With HSE, we obtain for a neutral indium vacancy (V_In) in Ca₃InN₃ (space group P6₃/m, hexagonal) (28-atom cell, from the pure elements) (remark: doubtful: it includes the strain energy of another functional's geometry) an E_form of 3.38 eV.
With PET-OMat-S (machine-learned potential), we obtain for a neutral yttrium vacancy (V_Y) in Ca₃YPt₄ (space group I4/mmm, tetragonal) (32-atom cell, from the pure elements) an E_form of 4.21 eV.
With r²SCAN, we obtain for a neutral titanium vacancy (V_Ti) in ordered Zr₂.₅Ti₀.₅Zn₂ (space group P4/mmm, tetragonal) (40-atom cell, from the pure elements) an E_form of 2.03 eV.
With PET-OMat-S (machine-learned potential), we obtain for a neutral carbon vacancy (V_C) in Hf₄Cr₂CN₅ (space group P3̄m1, trigonal) (48-atom cell, from the pure elements) an E_form of 2.11 eV.
With GGA-PBEsol, we obtain for a neutral tantalum self-interstitial (Taᵢ) in TaWMoP₃ (space group Pmm2, orthorhombic) (48-atom cell, from the pure elements) an E_form of 6.61 eV.
Calculations on a neutral O interstitial in La4YLuO9 (space group Cm) (30-atom cell, from the pure elements) with r²SCAN yield an E_form of 0.80 eV.
Calculations on a neutral oxygen vacancy (V_O) (next to 3 Mo) in ordered W₀.₅Mo₀.₅O₂ (space group P6̄m2, hexagonal) (under +2% of biaxial strain in the (0001) plane, 24-atom cell, from the pure elements) with DFT-LDA (remark: doubtful: it includes the strain energy of another functional's geometry) yield an E_form of 4.99 eV.
With GGA-PBEsol, we obtain for a neutral silver vacancy (V_Ag) in TaCo₄Ag (space group F4̄3m, cubic) (24-atom cell, from the pure elements) an E_form of 1.86 eV.
With HSE, we obtain for a neutral oxygen vacancy (V_O) (next to 1 Ge and 3 Zn) in ordered Zn₂Sn₀.₅Ge₀.₅O₄ (space group C2/m, monoclinic) (28-atom cell, from the pure elements) (remark: doubtful: it includes the strain energy of another functional's geometry) an E_form of 4.32 eV.
With MS-B86bl, we obtain for a neutral silicon vacancy (V_Si) in Zr₃Co₄Ge₂Si₂ (space group Immm, orthorhombic) (33-atom cell, from the pure elements) (remark: doubtful: it includes the strain energy of another functional's geometry) an E_form of 4.12 eV.
With r2SCAN+D3(BJ), we obtain for a neutral zinc self-interstitial (Znᵢ) in SrZn₃Sb₃ (space group R3̄, rhombohedral) (28-atom cell, from the pure elements) an E_form of -0.44 eV.
With GGA-PBEsol, we obtain for a neutral rhodium vacancy (V_Rh) (site 4 of 4) in Sc₂TaRh₉ (space group P4/mmm, tetragonal) (48-atom cell, from the pure elements) an E_form of 2.60 eV.
With r²SCAN, we obtain for a neutral nitrogen vacancy (Vac_N) in TiV₂N (space group P4/nmm, tetragonal) (32-atom cell, from the pure elements) an E_form of 3.96 eV.
Calculations on neutral antisite uranium on the tungsten sublattice (U_W) in U₂W (space group I4/mmm, tetragonal) (27-atom cell, W-rich) with GGA-PBEsol yield an E_form of -0.40 eV.
Calculations on a neutral Mg interstitial in SrMgPt2Si2 (space group P-3m1) (54-atom cell, from the pure elements) with r²SCAN yield an E_form of 2.24 eV.
Calculations on a neutral oxygen vacancy (V_O) (site 1 of 3) in KCrC₄H₄O₁₀ (space group C2/m, monoclinic) (40-atom cell, from the pure elements) with r2SCAN+rVV10 (remark: doubtful: it includes the strain energy of another functional's geometry) yield an E_form of 4.16 eV.
Calculations on the neutral carbon interstitial (Cᵢ) in Nb₅S₂ (space group P1̄, triclinic) (28-atom cell, S-rich) with r²SCAN yield an E_form of -0.66 eV.
With GGA-PBEsol, we obtain for a neutral niobium vacancy (V_Nb) in ordered Ta₀.₆Nb₀.₄N (space group P6̄m2, hexagonal) (40-atom cell, from the pure elements) an E_form of 3.98 eV.
With HSE, we obtain for the neutral hydrogen interstitial (Hᵢ) in SrZnB₂O₅ (space group C2, monoclinic) (27-atom cell, from the pure elements) (remark: doubtful: it includes the strain energy of another functional's geometry) an E_form of 3.14 eV.
With mBEEF, we obtain for a neutral scandium vacancy (V_Sc) in Sc₂Zn₂Sn (space group P4/mbm, tetragonal) (30-atom cell, from the pure elements) (remark: doubtful: it includes the strain energy of another functional's geometry) an E_form of 2.86 eV.
With LAK, we obtain for neutral antisite nitrogen on the gallium sublattice (N_Ga) (site 1 of 3) in Ga₃SiCN₃ (space group Pm, monoclinic) (32-atom cell, from the pure elements) (remark: doubtful: it includes the strain energy of another functional's geometry) an E_form of 6.61 eV.
Calculations on a neutral In vacancy (site 1 of 3) in RhIn6 (space group P4/mmm) (28-atom cell, Rh-rich) with r²SCAN yield an E_form of -0.19 eV.
With r²SCAN, we obtain for a neutral sulfur vacancy (V_S) (site 3 of 4) in ordered Cd₀.₂₅Zn₀.₇₅S (space group Cm, monoclinic) (32-atom cell, from the pure elements) an E_form of 4.30 eV.
Calculations on a neutral As-on-Co antisite in LaCoAs2 (space group P4/nmm) (32-atom cell, from the pure elements) with r²SCAN yield an E_form of 1.68 eV.